DFT results

With r2SCAN ΔSCF, we obtain for a hydroxyl's O at interstitial H (charge +1) in amorphous InGaZnO4 of low density (5.53 g/cm³) (remark: a learned potential made the glass; some sites aren't minima in HSE06; some sites include a lasting rearrangement of the glass) a scatter (1σ) of the core-level O 1s binding-energy shift (over 32 sites) of 0.44 eV.